DFT results

ZrMoN2 in P-6m2, (11-20) surface, 4.5 Å film | DFT (r2SCAN) | electron affinity χ 3.36 eV